Ta4Nb2N3 (Cm) (-1% biaxial strain in the (001) plane) was studied in r²SCAN (remark: doubtful), where its energy relative to the unstrained cell equals 3.779 meV/atom.
tetragonal Sr2PbSnO6 (I4/m, #87) (at 6 GPa) was studied in PBE+D3, where its mean electron effective mass equals 0.27 electron masses.
Within RPBE, tetragonal IrAl2 (P4/mmm, #123) (uniaxially strained by +1.5% along [110]) is found to have a volume of 17.6 Å³ per atom.
TaC (P63mc) (started as P63mc (form 1)) was studied in PET-OMAD-S (machine-learned potential), where its energy relative to the P3m1 structure equals -2.92 meV/atom.
cubic NaSrIn3P4 (P-43m, #215) was studied in PBE, where its Poisson's ratio (Hill average) equals 0.365, its longitudinal speed of sound in a polycrystal equals 4.051 km/s, its transverse speed of sound in a polycrystal equals 1.867 km/s and its elastic Debye temperature equals 205.5 K.
Within PBEsol, tetragonal Fe4CoPtNi2 (P4/mmm, #123) is found to have a lattice constant a of 3.597 Å, a lattice constant c of 7.083 Å, a density of 10.78 g/cm³ and a mean distance to the nearest neighbour of 2.482 Å.
Pb2ZrTiO6 (I4/m) (+2.4% biaxial strain in the (001) plane) was studied in MACE-MPA-0 (machine-learned potential), where its energy relative to the unstrained cell equals 11.85 meV/atom and its mean in-plane stress, positive in tension equals 5.678 GPa.
Within PBEsol, RhIr3O8 (Cmmm) is found to have a density of states within about 0.4 eV of the Fermi level of 0.479 states/eV per atom.
Within PBEsol, monoclinic GeSi6C (Pm, #6) ((010) plane strained biaxially by +3%, remaining dimensions unchanged) (remark: doubtful) is found to have a density of states within about 0.2 eV of the Fermi level of 0.110 states/eV per atom.
Within PBEsol, orthorhombic Fe2IrCo (Cmmm, #65) is found to have a net magnetic moment of 1.86 μB per atom.
Within LDA, trigonal Ti2VS2Se4 (P3m1, #156) (uniaxially strained by +1.5% along [1-100]) is found to have a theoretical band gap of 0.00 eV.
Within LDA, cubic CsRbAuInCl6 (F-43m, #216) is found to have a volume of 26.6 Å³ per atom.